Calculated properties

| formula | symmetry | system | theory | remark | net spin on the atom (in its Voronoi cell) [electrons] |
|---|---|---|---|---|---|
| elemental silicon | - | interstitial manganese, charge 0, spin 3/2, about C3v symmetry, nucleus: Mn with 10 Si at 2.42 to 2.79 Å, part of the defect and with the most spin | DD-PBE0 on HSE06 geometries | - | 3.096 |
| 4H-carborundum | P6_3mc | copper atom occupying a silicon lattice site, 4H polytype, charge -2, spin 1/2, on the hexagonal site of Si, about Cs symmetry, nucleus: Si with 4 C at 1.81 to 1.91 Å, 3.06 Å from the atom with the most spin, mean of 2 alike | DD-PBE0 on HSE06 geometries | - | 0.004 |
| m-hafnium(IV) oxide | - | interstitial ruthenium, charge -1, spin 1/2, about C1 symmetry, nucleus: Hf with 7 O at 2.06 to 2.32 Å and 1 Ru at 2.68 Å, 2.68 Å from the atom with the most spin | DD-PBE0 on HSE06 geometries | this charge is never the stable one | 0.015 |